DFT results

- Mg₆SbPN₂ (P4/mmm), carriers: electrons: PBEsol, with the gap widened to HSE06's high-frequency dielectric constant with the band gap corrected to the HSE06 value 9.6, static relative permittivity εr with the bandgap opened to match HSE06 33.6
- hexagonal lanthanum sesquioxide (P3̄m1), carriers: both: PBEsol, with the gap widened to HSE06's high-frequency dielectric constant with the band gap corrected to the HSE06 value 4.2, static relative permittivity εr with the bandgap opened to match HSE06 28.4
- Li₂Al₂Te₃Se (C2), carriers: holes: PBEsol, with the gap widened to HSE06's high-frequency dielectric constant with the band gap corrected to the HSE06 value 5.3, static relative permittivity εr with the bandgap opened to match HSE06 7.5
- beta-gallium monoselenide (P6₃/mmc), carriers: electrons: PBEsol, with the gap widened to HSE06's high-frequency dielectric constant with the band gap corrected to the HSE06 value 6.6, static relative permittivity εr with the bandgap opened to match HSE06 8.8
- TlLaCd2Se4 (P-3m1), carriers: electrons: PBEsol, with the gap widened to HSE06's high-frequency dielectric constant with the band gap corrected to the HSE06 value 7.4, static relative permittivity εr with the bandgap opened to match HSE06 20.0
- cadmium metagermanate ilmenite (R3̄), carriers: electrons: PBEsol, with the gap widened to HSE06's high-frequency dielectric constant with the band gap corrected to the HSE06 value 4.1, static relative permittivity εr with the bandgap opened to match HSE06 13.4
- Li₂Ga₂TeSe₃ (C2): PBEsol, with the gap widened to HSE06's high-frequency dielectric constant with the band gap corrected to the HSE06 value 5.6, static relative permittivity εr with the bandgap opened to match HSE06 8.3